DFT results

1. CaPbV2O6 (space group Amm2): PBE+U calculated gap between filled and empty bands at the mesh's k-points, which can be wider than the band gap (0 if under 0.1 eV) 1.57 eV
2. cubic BaCo4P12 (space group Im-3): PBE calculated gap between filled and empty bands at the mesh's k-points, which can be wider than the band gap (0 if under 0.1 eV) 0.00 eV
3. BaBi2Co2O7 (space group C2): r²SCAN calculated gap between filled and empty bands at the mesh's k-points, which can be wider than the band gap (0 if under 0.1 eV) 0.86 eV
4. AgNiHf2F11 (space group C2/m): PBE+U calculated gap between filled and empty bands at the mesh's k-points, which can be wider than the band gap (0 if under 0.1 eV) 3.02 eV
5. hexagonal GdCu3P3 (space group P63/mmc): PBE+U calculated gap between filled and empty bands at the mesh's k-points, which can be wider than the band gap (0 if under 0.1 eV) 0.00 eV
6. orthorhombic YCrAl3 (space group Pnma): PBE calculated gap between filled and empty bands at the mesh's k-points, which can be wider than the band gap (0 if under 0.1 eV) 0.00 eV
7. rhombohedral Mn6ZrO8 (space group R-3m): PBE+U calculated gap between filled and empty bands at the mesh's k-points, which can be wider than the band gap (0 if under 0.1 eV) 2.24 eV
8. monoclinic Ag4CoO3 (space group Cc): PBE+U calculated gap between filled and empty bands at the mesh's k-points, which can be wider than the band gap (0 if under 0.1 eV) 0.00 eV
9. rhombohedral SrMn2Sb2O8 (space group R-3): PBE+U calculated gap between filled and empty bands at the mesh's k-points, which can be wider than the band gap (0 if under 0.1 eV) 0.92 eV
10. monoclinic K2Nb4Cr2O13 (space group C2/m): PBE+U calculated gap between filled and empty bands at the mesh's k-points, which can be wider than the band gap (0 if under 0.1 eV) 0.64 eV
11. cubic La5Mn3In2 (space group I213): PBE calculated gap between filled and empty bands at the mesh's k-points, which can be wider than the band gap (0 if under 0.1 eV) 0.00 eV
12. Mn2FeTa2O8 (space group C2/c): r²SCAN calculated gap between filled and empty bands at the mesh's k-points, which can be wider than the band gap (0 if under 0.1 eV) 0.79 eV
13. orthorhombic HgCrO2 (space group Pnma): r²SCAN calculated gap between filled and empty bands at the mesh's k-points, which can be wider than the band gap (0 if under 0.1 eV) 0.00 eV
14. orthorhombic GdFe2SiC (space group Cmcm): PBE+U calculated gap between filled and empty bands at the mesh's k-points, which can be wider than the band gap (0 if under 0.1 eV) 0.00 eV
15. Mn3O4F2 (space group Pnnm): PBE+U calculated gap between filled and empty bands at the mesh's k-points, which can be wider than the band gap (0 if under 0.1 eV) 0.00 eV
16. monoclinic AgFe2F7 (space group C2/c): r²SCAN calculated gap between filled and empty bands at the mesh's k-points, which can be wider than the band gap (0 if under 0.1 eV) 1.26 eV
17. Ag3MnFe2O6 (space group P-3m1): r²SCAN calculated gap between filled and empty bands at the mesh's k-points, which can be wider than the band gap (0 if under 0.1 eV) 0.00 eV
18. hexagonal EuRh4B (space group P6/mmm): PBE+U calculated gap between filled and empty bands at the mesh's k-points, which can be wider than the band gap (0 if under 0.1 eV) 0.00 eV
19. Ba4Co6SeO16 (space group Fmm2): PBE+U calculated gap between filled and empty bands at the mesh's k-points, which can be wider than the band gap (0 if under 0.1 eV) 1.22 eV
20. triclinic Ca2CoTe3O9 (space group P-1): PBE+U calculated gap between filled and empty bands at the mesh's k-points, which can be wider than the band gap (0 if under 0.1 eV) 2.88 eV
21. tetragonal MgCoCu2 (space group P-42m): PBE calculated gap between filled and empty bands at the mesh's k-points, which can be wider than the band gap (0 if under 0.1 eV) 0.00 eV
22. trigonal BaAgVF6 (space group P-31c): PBE+U calculated gap between filled and empty bands at the mesh's k-points, which can be wider than the band gap (0 if under 0.1 eV) 2.46 eV
23. rhombohedral Li2NiCr3O8 (space group R-3m): r²SCAN calculated gap between filled and empty bands at the mesh's k-points, which can be wider than the band gap (0 if under 0.1 eV) 0.00 eV
24. rhombohedral Sr4GdGa9 (space group R-3m): PBE+U calculated gap between filled and empty bands at the mesh's k-points, which can be wider than the band gap (0 if under 0.1 eV) 0.00 eV
25. monoclinic Li4VF8 (space group P2): r²SCAN calculated gap between filled and empty bands at the mesh's k-points, which can be wider than the band gap (0 if under 0.1 eV) 0.88 eV
26. Tm3Co2Ni2C7 (space group Cmcm): PBE (remark: 4f levels left out) calculated gap between filled and empty bands at the mesh's k-points, which can be wider than the band gap (0 if under 0.1 eV) 0.00 eV
27. orthorhombic V5MnO9F3 (space group Amm2): PBE+U calculated gap between filled and empty bands at the mesh's k-points, which can be wider than the band gap (0 if under 0.1 eV) 1.04 eV
28. orthorhombic Ba2VGaO5 (space group Ima2): r²SCAN calculated gap between filled and empty bands at the mesh's k-points, which can be wider than the band gap (0 if under 0.1 eV) 0.51 eV
29. NaAg2FeO3 (space group P42/mnm): PBE+U calculated gap between filled and empty bands at the mesh's k-points, which can be wider than the band gap (0 if under 0.1 eV) 0.69 eV
30. orthorhombic NaPtFeO3 (space group Fddd): r²SCAN calculated gap between filled and empty bands at the mesh's k-points, which can be wider than the band gap (0 if under 0.1 eV) 0.00 eV
31. orthorhombic Tm5Ni6Cd11 (space group Cmmm): PBE (remark: 4f levels left out) calculated gap between filled and empty bands at the mesh's k-points, which can be wider than the band gap (0 if under 0.1 eV) 0.00 eV
32. Ho4MnS7 (space group Cm): PBE (remark: 4f levels left out) calculated gap between filled and empty bands at the mesh's k-points, which can be wider than the band gap (0 if under 0.1 eV) 0.64 eV